double perovskite Ba2ScNbO6 in Fm-3m, cubic was studied in G₀W₀@r²SCAN, before the exciton, where its calculated G0W0 band gap without excitonic effects equals 4.64 eV. the KNbS2 (0001) surface in P63/mmc, hexagonal was studied in r²SCAN+rVV10 (remark: may be polar), where its surface energy equals 1.3 J/m². Within DFT-r2SCAN, the W2Mn3Si (10-10) surface in P63/mmc, hexagonal is found to have a surface energy of 2.5 J/m². Within DFT-HSE06, AgAlSnTe4 in I-4, tetragonal is found to have a calculated direct gap Eg^dir of 1.61 eV and a calculated Eg^SOC of 0.93 eV. Within DFT-r2SCAN, the Na13Pb2 (131) surface in P-1, triclinic is found to have a vacuum work function of 2.7 eV. SnWO4 in Pnna, orthorhombic was studied in DFT-HSE06, where its calculated bandgap equals 2.1 eV. When it is measured, the band gap is 1.7 eV (α, approximate). Within DFT-r2SCAN, the SrPd2Bi2 (013) surface in P21/m, monoclinic is found to have a vacuum work function of 3.9 eV. NiO(OH) in Cm, monoclinic was studied in r²SCAN+U+rVV10, where its modulus of rigidity (G) equals 51 GPa and its Young modulus equals 133 GPa.